DFT results

Ti2STe2Se, sheet, +0.5% biaxial strain in its plane by LDA → work function φ 5.25 eV
TaWSe4, sheet by PBEsol → work function φ 5.36 eV
NbMoS4, sheet, +1.5% uniaxial strain in its plane, at right angles to a shortest lattice vector by PW91 → work function φ 6.05 eV
W2ReS5Se, sheet by LDA (remark: doubtful) → work function φ 4.03 eV
ZrSSe, sheet, in the MoSSe lattice by HSEsol (remark: doubtful: this k-mesh is coarse for a metal) → work function φ 5.63 eV
GeBiSbSe4, sheet by PBE (remark: doubtful) → work function φ 5.69 eV
ordered W0.5Mo0.5O3, sheet, +1.5% equibiaxial in-plane strain by PBE (remark: doubtful) → work function φ 7.87 eV
BiTaSe4, sheet, +1% in-plane uniaxial strain perpendicular to the shortest lattice vector, other dimensions fixed by PBE → work function φ 5.51 eV
WAsBr, sheet, +0.5% biaxial strain in its plane by PBEsol → work function φ 4.43 eV
Hf2VSe6, sheet, +1.2% equibiaxial in-plane strain by PBEsol (remark: doubtful) → work function φ 5.32 eV
FeCoO4, sheet by PBEsol → work function φ 7.47 eV
HfSnSe4, sheet by r²SCAN → work function φ 6.05 eV
MnGaAlS4, sheet, +3% uniaxial strain in its plane, at right angles to a shortest lattice vector by PBEsol (remark: doubtful) → work function φ 3.78 eV
MoReS2Se2, sheet by PBEsol → work function φ 4.37 eV
ordered NbS1.5Se0.5, sheet by LDA (remark: doubtful) → work function φ 6.21 eV
Nb2MoReSeS7, sheet, -1.5% equibiaxial in-plane strain by revPBE (remark: doubtful) → work function φ 5.28 eV